Crystal, Symmetry, Case, Method, Result
La2Cd4Zn2GaSn, C222, -, HSE, D(E) averaged from about 0.2 eV below to about 0.2 eV above E_F 0.297 states/eV per atom
Al₄CuNbTi₂, Pmmm, -, HSE, calculated band gap 0.0 eV
CdLiPTe₄, I4̄, -, PET-OMat-S (machine-learned potential), softest optical mode frequency at q = 0 (negative if unstable) 20.00 cm⁻¹
Pt₂TiSe₆, P3̄m1, at 4 GPa, HSE06+D3(BJ), calculated band gap 0.0 eV